DFT results

Compound; Space group; Theory; Result
Cu-Au-Zn compound Cu3AuZn2; C2/c; r²SCAN; "unscreened plasma energy of free electrons 7.58 eV; least unscreened plasma energy over polarisations 7.40 eV; lowest plasmon 12.72 eV; plasmonic quality −ε1/ε2 at 633 nm 2.0; sunlight absorbed by an opaque piece 21 %; daylight through a 10 nm film 42 %"
F2 O3 Sr4; C2/m; HSE; "computed least direct gap 4.80 eV; computed band gap with spin-orbit coupling 4.79 eV"
Ti3Ni2RhGa3; P-62m; r²SCAN; "field gradient Vzz (Ti) -1.19 ×10²¹ V/m²; field gradient's asymmetry (Ti) 0.39; quadrupole coupling size (Ti) 7.13 MHz; highest NQR line (Ti) 1.50 MHz; field gradient Vzz (Ni) 3.89 ×10²¹ V/m²; field gradient's asymmetry (Ni) 0.00"
ZrSe2 (zirconium selenide); I4/m; r2SCAN+rVV10; formation energy -1.5 eV/atom
Ba1 F1 Se2 Y1; P4/mmm; r2SCAN+rVV10; "energy above hull 53 meV/atom; cohesive energy 5.45 eV/atom; density 4.99 g/cm³"
Ba-Sc-Bi compound Ba3Sc2Bi4; C2/m; r2SCAN+rVV10; resistivity times mean free path along worst axis 849 ×10⁻¹⁶ Ω m²
CsCaScF6 (cesium calcium scandium fluoride); Imma; r²SCAN; "electron density of states mass 5.0 m_e; effective density of conduction states at 300 K 2.8e+20 per cm³; distance to the next conduction band 0.00 eV; hole mass 16 m_e; hole density of states mass 22 m_e; effective density of valence states at 300 K 2.6e+21 per cm³"
Pb2U3Se8; C2/m; r2SCAN+rVV10; "plasma frequency 0.63 eV; rms Fermi velocity 1.18 ×10⁵ m/s; resistivity times mean free path 174 ×10⁻¹⁶ Ω m²; lowest plasma frequency 0.12 eV; highest plasma frequency 0.97 eV; resistivity times mean free path along best axis 90.9 ×10⁻¹⁶ Ω m²"